Computed values

crystal, system, method, net dipole moment [D]
gaseous Mo(SiCl3)F4, -, ωB97X-D3(BJ), 0.72
gaseous P(SiMe3)Cl2, name: dichloro(trimethylsilyl)phosphine, ωB97M-V without VV10//ωB97X-D3(BJ), 2.76